When Mg vacancy in Mg3HgS4 (space group P-43m) is calculated with r2SCAN with HSE06 band edges (remark: further charges may be stable), the zero phonon line (electron capture at charge -1) is 1.18 eV, the relaxation energy (electron capture at charge -1) is 0.70 eV, the mean phonon energy (electron capture at charge -1) is 27 meV, the lower bound on the Huang Rhys factor (electron capture at charge -1) is 25.5, the classical barrier to nonradiative capture (electron capture at charge -1) is 0.09 eV and the emission peak if radiative (electron capture at charge -1) is 0.49 eV.